Computed values

Q: What does DFT (r2SCAN) give for ruthenium substituted for silicon at the (113) twin boundary in C54-structured TiSi2 (Si-site substitution at a distance of 1.2 Å from the boundary plane, 0.72 nm² per solute atom, lattice parameters ordered a < b < c) (remark: not checked against measurements)?
A: The segregation energy from a substitutional site in bulk TiSi2 (negative if bound) is -1.68 eV.

Q: What does rev-vdW-DF2 give for the band of the O-H stretch of weakly hydrogen-bonded OH bonded to Si (the higher in wavenumber of 2 such; 2 modes per cell) at the reacting site before the step O-SiMe3* + MoO2Cl2 → O-MoO2Cl* + SiMe3Cl (earlier: SiMe3(NMe2) binds at O-H and loses NMe2 as HNMe2) on hydroxylated α-cristobalite SiO2(101) (single silanols, 4.9 OH/nm²) (1.6 nm² surface cell) (remark: such values missed their lab check in r2SCAN+rVV10)?
A: The harmonic wavenumber (intensity-weighted mean) is 3608 cm-1.

Q: What does DD-PBE0 on HSE06 geometries give for Zn on Ge's site in rutile GeO2 (P42/mnm) (charge 0, spin 1, about Cs symmetry, nucleus: O with 2 Ge at 1.87 to 1.91 Å and 1 Zn at 1.97 Å, 3.07 Å from the atom with the most spin)?
A: The isotropic ¹⁷O hyperfine coupling a is -22.2 MHz, the axial ¹⁷O hyperfine coupling b (A∥ = a + 2b) is -28.4 MHz, the quadrupole coupling eQVzz/h of ¹⁷O is 10.6 MHz and the net spin on the atom (in its Voronoi cell) is 0.345 electrons.

Q: What does RPBE give for the asymmetric 52.2° Σ75 CSL boundary (3 -4 0)/(2 -11 10) decorated with oxygen in NiAl (structure type CsCl) (lowest-energy solute arrangement identified, 3.25 per nm²) (remark: not checked against measurements; counted from an added atom in the bulk, though it's lower there on a host's site; a lower structure may exist; may depend on the cell's size)?
A: The segregation energy from an interstitial site in bulk NiAl (negative if bound) (mean per solute atom) is -2.46 eV.

Q: What does PBEsol ΔSCF on r2SCAN+rVV10 geometries give for a surface Cu atom (bonded to 9 Cu, and to B of the adsorbate; level with the adsorbate-free surface's top heavy atom; one of 2 alike) beside the adsorbed product of the step B2H6 → H* + B2H5* (B2H6 dissociates at its B-H bond) on clean Cu(111) (adsorbed at an areal density of 1.14/nm²) (remark: its lab check passed, but had no case like this; the product may have lower forms)?
A: The core-level Cu 2p3/2 binding energy (from the Fermi level, calibrated to one measured line) is 932.82 eV and the core-level Cu 2p3/2 binding-energy shift (relative to the substrate's own line) is 0.01 eV.

Task: estimate the r2SCAN+rVV10 result for a free-standing (-111) film of 6 cation layers cut from monoclinic (P21/c) HfO2 (2×1 cell, bare, doped with 2 La for Hf and 1 O vacancy per 87 Å² cell, dopants in the outermost cation layer) (remark: not checked against measurements).
Answer: solution energy (taking up hexagonal La2O3 and giving off monoclinic HfO2) -0.742 eV per La and change on doping in the vacuum-level step (face near the dopants minus far face) -0.85 eV

Task: estimate the hybrid DFT (HSE06) result for Pb on Hf's site in HfZrO4 (P21) (an ordered alloy).
Answer: distance from the Pb atom to its nearest neighbour, O (charge 0) 2.07 Å, displacement of the Pb atom from the lattice site (charge 0) 0.05 Å, distance from the Pb atom to its nearest neighbour, O (charge -2) 2.25 Å and displacement of the Pb atom from the lattice site (charge -2) 0.13 Å

Task: estimate the r2SCAN+rVV10//rev-vdW-DF2 result for the reaction Ru(PhEt)(chd)* → Ru(cyclo[CH2CHCHCHCHCH])(PhEt)* + H* on Ru(0001) precovered with 7.5 CO per nm² (1.59 nm² cell, PhEt: ethylbenzene, chd: 1,3-cyclohexadiene) (remark: the same calculation in rev-vdW-DF2 missed its lab check on clean surfaces' barriers; any barrier to entering the layer is left out).
Answer: energy of the transition state relative to the gas-phase reactant -1.56 eV